Calculated properties

formula; space group; system; method; remark; result
Ba₂SrUO₆; P2₁/c, #14; hole carriers; HSE06+SOC; -; "Seebeck coefficient (1e+18 cm⁻³ doping, 600 K) 810 uV/K; Seebeck coefficient (1e+19 cm⁻³ doping, 600 K) 612 uV/K; Seebeck coefficient (1e+20 cm⁻³ doping, 600 K) 414 uV/K; Seebeck coefficient (1e+21 cm⁻³ doping, 600 K) 218 uV/K"
rocksalt germanium(II) selenide; Fm3̄m, #225; n-type carriers; r²SCAN+SOC; The undoped crystal's own electrons and holes change the coefficient by 10 μV/K or more up to 10¹⁹ per cm³ at 300 K, up to 10¹⁹ at 600 K and up to 10²⁰ at 900 K, and the second set's often at heavier doping and lower temperature too. Those values, of which some even have their sign reversed, hang on the gap, and on giving electrons and holes the same relaxation time. r2SCAN usually makes a gap too narrow. HSE06 gives these bands a gap of 0.14 eV; "Seebeck coefficient (1e+18 cm⁻³ doping, 600 K) 27 uV/K; Seebeck coefficient (1e+19 cm⁻³ doping, 600 K) -102 uV/K; Seebeck coefficient (1e+20 cm⁻³ doping, 600 K) -193 uV/K; Seebeck coefficient (1e+21 cm⁻³ doping, 600 K) -116 uV/K"
YNbPt2Sn2; Pmn21; electrons; r²SCAN+SOC; The undoped crystal's own electrons and holes change the coefficient by 10 μV/K or more up to 10¹⁸ per cm³ at 600 K and up to 10¹⁹ at 900 K, and the second set's often at heavier doping and lower temperature too. Those values hang on the gap, and on giving electrons and holes the same relaxation time. HSE06 gives these bands a gap of 0.93 eV; "Seebeck coefficient (1e+18 cm⁻³ doping, 600 K) -539 uV/K; Seebeck coefficient (1e+19 cm⁻³ doping, 600 K) -439 uV/K; Seebeck coefficient (1e+20 cm⁻³ doping, 600 K) -248 uV/K; Seebeck coefficient (1e+21 cm⁻³ doping, 600 K) -94 uV/K"
SrCuP; P6₃/mmc, #194; hole carriers; r²SCAN+SOC; The undoped crystal's own electrons and holes change the coefficient by 10 μV/K or more up to 10²⁰ per cm³ at 300 K, up to 10²⁰ at 600 K and up to 10²⁰ at 900 K, and the second set's often at heavier doping and lower temperature too. Those values hang on the overlap, and on giving electrons and holes the same relaxation time. r2SCAN can close a real gap. HSE06 gives these bands a gap of 0.35 eV; "Seebeck coefficient (1e+18 cm⁻³ doping, 600 K) 14 uV/K; Seebeck coefficient (1e+19 cm⁻³ doping, 600 K) 18 uV/K; Seebeck coefficient (1e+20 cm⁻³ doping, 600 K) 54 uV/K; Seebeck coefficient (1e+21 cm⁻³ doping, 600 K) 45 uV/K"
SC16 copper monochloride; -; hole carriers; HSE06+SOC; -; "Seebeck coefficient (1e+18 cm⁻³ doping, 600 K) 776 uV/K; Seebeck coefficient (1e+19 cm⁻³ doping, 600 K) 578 uV/K; Seebeck coefficient (1e+20 cm⁻³ doping, 600 K) 382 uV/K; Seebeck coefficient (1e+21 cm⁻³ doping, 600 K) 196 uV/K"
Y₆TeO₁₂; R3̄, #148; n-type carriers; HSE06+SOC; -; "Seebeck coefficient (1e+18 cm⁻³ doping, 600 K) -560 uV/K; Seebeck coefficient (1e+19 cm⁻³ doping, 600 K) -363 uV/K; Seebeck coefficient (1e+20 cm⁻³ doping, 600 K) -179 uV/K; Seebeck coefficient (1e+21 cm⁻³ doping, 600 K) -55 uV/K"
molybdic anhydride; Pna2₁, #33; n-type carriers; HSE06+SOC; -; "Seebeck coefficient (1e+18 cm⁻³ doping, 600 K) -677 uV/K; Seebeck coefficient (1e+19 cm⁻³ doping, 600 K) -479 uV/K; Seebeck coefficient (1e+20 cm⁻³ doping, 600 K) -288 uV/K; Seebeck coefficient (1e+21 cm⁻³ doping, 600 K) -116 uV/K"
ordered CdGe₀.₅Si₀.₅As₂; I4̄, #82; n-type carriers; HSE06+SOC; -; "Seebeck coefficient (1e+18 cm⁻³ doping, 600 K) -256 uV/K; Seebeck coefficient (1e+19 cm⁻³ doping, 600 K) -110 uV/K; Seebeck coefficient (1e+20 cm⁻³ doping, 600 K) -89 uV/K"